hexagonal ZnTe in P6₃mc, #186, biaxially strained by +1.2% in the (0001) plane | Stillinger-Weber (force field) | strain-induced change in total energy 2.271 meV atom⁻¹ | half-trace of the in-plane stress tensor (compression negative) 1.074 GPa
AlB3N4 in P-4m2, +3.6% biaxial strain in the (001) plane | SG4 | strain-induced change in total energy 34.56 meV atom⁻¹ | half-trace of the in-plane stress tensor (compression negative) 21.54 GPa
ordered TiPdGe₀.₅Si₀.₅ in R3m, #160, biaxially strained by -1.2% in the (0001) plane | r2SCAN | strain-induced change in total energy 4.487 meV atom⁻¹ | half-trace of the in-plane stress tensor (compression negative) -3.585 GPa
cubic CdS in F4̄3m, #216, uniaxial strain ∥ [001]: +1% | PBEsol | strain-induced change in total energy 0.217 meV atom⁻¹ | tension-positive uniaxial stress 0.286 GPa
Ir₂CuAl₄ in R3̄m, #166, shear strain of +2.25% between the [11̄00] and [112̄0] directions | PET-OMAD-S (machine-learned potential) | strain-induced change in total energy 1.586 meV atom⁻¹ | shearing stress 1.519 GPa
CuBC4N4 in P-43m, -2.4% biaxial strain in the (111) plane | r2SCAN | strain-induced change in total energy 2.585 meV atom⁻¹ | half-trace of the in-plane stress tensor (compression negative) -1.030 GPa
Ta₄Nb₄MnFe in Cmmm, #65, +2.4% strain along the [010] axis, no transverse cell relaxation | r2SCAN+SOC (remark: doubtful) | strain-induced change in total energy 9.044 meV atom⁻¹
infinite-layer LaNiO₂, biaxially strained by -3% in the (100) plane | SevenNet-0 (machine-learned potential) | strain-induced change in total energy 19.48 meV atom⁻¹ | half-trace of the in-plane stress tensor (compression negative) -8.091 GPa
ε-Au₃In, +1.5% (001) biaxial strain, out-of-plane dimension fixed | r2SCAN (remark: doubtful) | strain-induced change in total energy 7.156 meV atom⁻¹
ordered ZnS₀.₄Se₀.₂Te₀.₄ in Cm, #8, biaxially strained by +2% in the (001) plane | SevenNet-0 (machine-learned potential) | strain-induced change in total energy 4.010 meV atom⁻¹ | half-trace of the in-plane stress tensor (compression negative) 1.304 GPa
ordered In₀.₅Al₀.₅P₀.₇₅As₀.₂₅ in R3m, #160, +2% strain along the [0001] axis, no transverse cell relaxation | PBEsol | strain-induced change in total energy 3.982 meV atom⁻¹ | tension-positive uniaxial stress 2.696 GPa
trigonal BaSi₂, +1.5% (0001) biaxial strain, out-of-plane dimension fixed | PET-OMAD-S (machine-learned potential) | strain-induced change in total energy 4.996 meV atom⁻¹ | half-trace of the in-plane stress tensor (compression negative) 1.998 GPa
ordered TiRh₂Si₀.₅Ge₀.₅ in Cmmm, #65, +1.5% (001) biaxial strain, out-of-plane dimension fixed | PET-OMat-S (machine-learned potential) | strain-induced change in total energy 9.343 meV atom⁻¹ | half-trace of the in-plane stress tensor (compression negative) 6.799 GPa
MoMnFeAl in P4mm, +2.4% biaxial strain in the (100) plane | MACE-MPA-0 (machine-learned potential) | strain-induced change in total energy 11.48 meV atom⁻¹ | half-trace of the in-plane stress tensor (compression negative) 5.854 GPa
Sc₂RuPt in P4/mmm, #123, biaxially strained by +3% in the (100) plane | r2SCAN | strain-induced change in total energy 27.49 meV atom⁻¹ | half-trace of the in-plane stress tensor (compression negative) 8.550 GPa
orthorhombic SrZrO₃ in Pnma, #62, biaxially strained by +2% in the (001) plane | r2SCAN | strain-induced change in total energy 9.525 meV atom⁻¹ | half-trace of the in-plane stress tensor (compression negative) 5.375 GPa
TaPt₅ in C2/m, #12, biaxially strained by +1.5% in the (001) plane | EAM (force field) | strain-induced change in total energy 2.594 meV atom⁻¹ | half-trace of the in-plane stress tensor (compression negative) 1.616 GPa
TiSiC2 in P-4m2, -1% uniaxial strain along [110] | r2SCAN | strain-induced change in total energy 0.391 meV atom⁻¹ | tension-positive uniaxial stress -1.018 GPa
La₄S₂TeSeH₄ in C2/m, #12, +1.5% (010) biaxial strain, out-of-plane dimension fixed | r2SCAN | strain-induced change in total energy 4.721 meV atom⁻¹ | half-trace of the in-plane stress tensor (compression negative) 2.463 GPa
ordered ZnGa₀.₅Al₁.₅O₄ in R3̄m, #166, biaxially strained by -1.2% in the (0001) plane | r2SCAN+D4 | strain-induced change in total energy 3.839 meV atom⁻¹ | half-trace of the in-plane stress tensor (compression negative) -5.442 GPa
ZrTe in P4/nmm, +2.4% biaxial strain in the (001) plane | r2SCAN+D3(BJ) | strain-induced change in total energy 17.32 meV atom⁻¹ | half-trace of the in-plane stress tensor (compression negative) 4.433 GPa
4H-ZnS, uniaxial strain ∥ [0001]: +1% | BEEF-vdW | strain-induced change in total energy 0.623 meV atom⁻¹ | tension-positive uniaxial stress 1.127 GPa
ordered AgGaSe₀.₅S₀.₅Te in C2, #5, biaxially strained by +1% in the (001) plane | MACE-MPA-0 (machine-learned potential) | strain-induced change in total energy 0.913 meV atom⁻¹ | half-trace of the in-plane stress tensor (compression negative) 0.532 GPa
ordered AlAs₀.₅Sb₀.₅ in P3m1, #156, biaxially strained by -1% in the (0001) plane | TM | strain-induced change in total energy 2.264 meV atom⁻¹ | half-trace of the in-plane stress tensor (compression negative) -1.428 GPa
CaZn₂P₂ in P3̄m1, #164, +3% (0001) biaxial strain, out-of-plane dimension fixed | PET-OMat-S (machine-learned potential) | strain-induced change in total energy 17.26 meV atom⁻¹ | half-trace of the in-plane stress tensor (compression negative) 4.433 GPa
cristobalite-type PNO in I2₁2₁2₁, #24, -3% (010) biaxial strain, out-of-plane dimension fixed | PBEsol | strain-induced change in total energy 13.30 meV atom⁻¹ | half-trace of the in-plane stress tensor (compression negative) -5.703 GPa
ordered ZnS₀.₅Se₀.₅ in P3m1, #156, uniaxial strain ∥ [0001]: +1.5% | r2SCAN | strain-induced change in total energy 1.711 meV atom⁻¹ | tension-positive uniaxial stress 1.784 GPa
ordered Sn₀.₅Ge₀.₅S₂ in I4̄, #82, biaxially strained by +4.5% in the (100) plane | r2SCAN | strain-induced change in total energy 14.69 meV atom⁻¹ | half-trace of the in-plane stress tensor (compression negative) 1.857 GPa
Cs₂PoI₆ in I4/m, #87, biaxially strained by +1.5% in the (001) plane | PET-MAD-S 1.6 (machine-learned potential) | strain-induced change in total energy 1.299 meV atom⁻¹ | half-trace of the in-plane stress tensor (compression negative) 0.260 GPa
NiAs-type MgSe in P6₃/mmc, #194, biaxially strained by +1% in the (0001) plane | PBEsol | strain-induced change in total energy 1.327 meV atom⁻¹ | half-trace of the in-plane stress tensor (compression negative) 1.445 GPa
half-Heusler NbRuSb, biaxially strained by -3.6% in the (001) plane | MACE-MPA-0 (machine-learned potential) | strain-induced change in total energy 61.88 meV atom⁻¹ | half-trace of the in-plane stress tensor (compression negative) -14.11 GPa
ordered Sn₀.₂₅Ge₀.₇₅ in R3̄m, #166, uniaxial strain ∥ [112̄0]: +3% | SevenNet-l3i5 (machine-learned potential) | strain-induced change in total energy 3.616 meV atom⁻¹ | tension-positive uniaxial stress 1.450 GPa